When La2YLuO6 (space group No. 146) is calculated with MACE-MPA-0 (machine-learned potential), the bulk modulus is 119 GPa.
When Al4NP3 (space group No. 160) is calculated with MACE-MPA-0+D3(BJ) (machine-learned potential), the bulk modulus is 106 GPa.
We ran optB88-vdW on AuSnAs (space group No. 5) and found that its bulk modulus is 47 GPa.
We ran DFT (r2SCAN) on CsRbAuP (space group No. 40) and found that its bulk modulus is 20 GPa.
When TiAg5 (space group No. 123) is calculated with SevenNet-0 (machine-learned potential), the bulk modulus is 96 GPa.
We ran MACE-MPA-0 (machine-learned potential) on MnAu2Sn6 (space group Immm) (remark: doubtful: it relaxed to a cell whose proportions differ from the given one's by over 8%) and found that its bulk modulus is 55 GPa.
We ran BEEF-vdW on Mg3AuZn2 (space group No. 123) and found that its bulk modulus is 54 GPa.
We ran rVV10 on Pb4SSe3 (space group No. 25) and found that its bulk modulus is 46 GPa.
We ran PET-MAD-S 1.6 (machine-learned potential) on Hf6Zr2C4N (space group C2/m) and found that its bulk modulus is 143 GPa.
When Y7Ni2Se2 (space group No. 44) is calculated with PET-OMat-S (machine-learned potential), the bulk modulus is 61 GPa.
When In5N3As2 (space group No. 166) is calculated with DFT (PBEsol), the bulk modulus is 109 GPa.
We ran PET-OMat-S (machine-learned potential) on rock-salt PbTe (space group No. 225) and found that its bulk modulus is 37 GPa. In experiments on PbTe (Fm-3m), the bulk modulus is 41.3 GPa (cubic, from single-crystal elastic constants).
We ran HISS on SrCaF2 (space group No. 166) and found that its bulk modulus is 45 GPa.
We ran DFT (PBEsol) on TiNb3CN3 (space group No. 160) and found that its bulk modulus is 308 GPa.
We ran DFT (r2SCAN) on AgAuCu2In8 (space group No. 139) and found that its bulk modulus is 66 GPa.
When La2Ni2O5 (space group No. 84) is calculated with DFT (r2SCAN), the bulk modulus is 146 GPa.
When BaSrMgH6 (space group P3m1) is calculated with DFT (PBEsol), the bulk modulus is 45 GPa.
We ran PET-OMat-S (machine-learned potential) on FeCoPt2 (space group No. 47) and found that its bulk modulus is 68 GPa.
When Fe2CoNi5 (space group No. 65) is calculated with PET-OMat-S (machine-learned potential), the bulk modulus is 174 GPa.
When CsIF (space group No. 139) is calculated with SevenNet-l3i5+D3(BJ) (machine-learned potential), the bulk modulus is 17 GPa.
When KTlCu2Cl4 (space group No. 23) is calculated with DFT (PBEsol), the bulk modulus is 15 GPa.
When WCoGe (space group No. 62) is calculated with MACE-MPA-0 (machine-learned potential), the bulk modulus is 239 GPa.
We ran PET-OMAD-S (machine-learned potential) on Hf2Zn3 (space group No. 63) and found that its bulk modulus is 109 GPa.
When PtPd3Bi8 (space group No. 148) is calculated with DFT (PBEsol), the bulk modulus is 87 GPa.